First-principles data

## In$_3$PAs$_2$ (#44)
rMS-RPBEl results
enthalpy of formation: -0.2 eV/atom

## In$_2$GeS (#166)
r2SCAN-L results
enthalpy of formation: -0.2 eV/atom

## Sc2SiSe (P4/mmm)
optB88-vdW results
remark: doubtful: it includes the strain energy of another functional's geometry
enthalpy of formation: -1.3 eV/atom

## Ti$_4$AuIn$_3$ (#123)
GGA-PBEsol results
enthalpy of formation: -0.3 eV/atom

## Mo$_2$Al (#139)
r²SCAN results
enthalpy of formation: -0.2 eV/atom

## Hf$_2$WAl$_3$ (#166)
rev-vdW-DF2 results
enthalpy of formation: -0.4 eV/atom

## MgZn$_2$F$_6$ (#162)
GGA-PBEsol results
enthalpy of formation: -2.7 eV/atom

## Ba$_2$GaO$_3$Br (#129)
HSE results
remark: doubtful: it includes the strain energy of another functional's geometry
enthalpy of formation: -2.4 eV/atom

## Ta$_2$NbCN$_2$ (#40)
DFT-LDA results
remark: doubtful: it includes the strain energy of another functional's geometry
enthalpy of formation: -1.3 eV/atom

## Ti$_2$Ru$_3$PtAl$_2$ (#123)
optB88-vdW results
enthalpy of formation: -0.9 eV/atom

## TaNb (#227)
GGA-PBEsol results
enthalpy of formation: 0.0 eV/atom

## RbKO (#131)
r²SCAN results
enthalpy of formation: -1.1 eV/atom

## Sc$_2$PbSnO$_6$ (#146)
LAK results
remark: doubtful: it includes the strain energy of another functional's geometry
enthalpy of formation: -2.8 eV/atom

## Bi$_3$O$_4$I (#123)
GGA-PBEsol results
enthalpy of formation: -1.3 eV/atom

## ScNi$_4$Cu (#216)
revTPSS results
remark: doubtful: it includes the strain energy of another functional's geometry
enthalpy of formation: -0.3 eV/atom

## AgIn$_2$BiI$_6$ (#146)
TPSS results
remark: doubtful: it includes the strain energy of another functional's geometry
enthalpy of formation: -0.5 eV/atom

## Hf$_2$Ru (#164)
r²SCAN results
enthalpy of formation: -0.3 eV/atom

## barium orthogermanate (Ba$_2$GeO$_4$) (#62)
SevenNet-0 (machine-learned potential) results
enthalpy of formation: -2.5 eV/atom

## YFe$_2$Ga$_2$C (#123)
rSCAN results
remark: doubtful: it includes the strain energy of another functional's geometry
enthalpy of formation: -0.3 eV/atom

## In2S2Te (Cc)
vdW-DF-cx results
enthalpy of formation: -0.5 eV/atom

## LaRh$_2$GeP (#107)
PET-OMAD-S (machine-learned potential) results
enthalpy of formation: -1.1 eV/atom

## YMoN3 (Ama2)
WC results
remark: doubtful: it includes the strain energy of another functional's geometry
enthalpy of formation: -1.2 eV/atom

## Hf3MnP4 (P3m1)
r²SCAN results
enthalpy of formation: -1.1 eV/atom

## Ti$_2$V (#63)
GGA-PBEsol results
enthalpy of formation: 0.1 eV/atom

## ScIr$_2$In (#225)
GGA-PBEsol results
enthalpy of formation: -0.6 eV/atom

## Zn$_2$Hg$_2$SeTe$_3$ (#25)
DFT-LDA results
enthalpy of formation: -0.3 eV/atom

## ScAlO3 (Pmn21)
r²SCAN results
enthalpy of formation: -3.3 eV/atom

## Ba$_2$Al$_2$Se$_5$ (#164)
optB88-vdW results
enthalpy of formation: -1.4 eV/atom

## LaAu$_4$Pd (#216)
GGA-PBEsol results
enthalpy of formation: -0.5 eV/atom

## SrMg$_5$Sb$_4$ (#164)
GGA-PBEsol results
enthalpy of formation: -0.6 eV/atom

## TiTa$_2$Sb (#40)
HSE results
remark: doubtful: it includes the strain energy of another functional's geometry
enthalpy of formation: -0.3 eV/atom

## Mo3S3Se2Te (P3m1)
BEEF-vdW results
enthalpy of formation: -0.7 eV/atom